First-principles data

compound & system & functional & zero-point energy correction to the reaction energy, from separated reactants to product [eV] \\
\hline
unpassivated TaC(100) surface & etch step HCl(g) → Cl (on 1 Ta) + H (on 1 C) (HCl breaking its H-Cl bond), lateral cell area of 1.29 nm² & r²SCAN+rVV10 & 0.05 \\